Compound; Theory; Result
SiMe(OMe)3, 140 °C; PySCF (B3LYP, small basis); "saddle energy on oxide 0.96 eV; reaction energy on oxide -0.22 eV; log10 of the selectivity for oxide 3.67"
(azetidin-1-yl)(isopropylamino)(methyl)silane at 230 °C; B3LYP-D3(BJ); "saddle energy on oxide 0.01 eV; reaction energy on oxide -0.77 eV"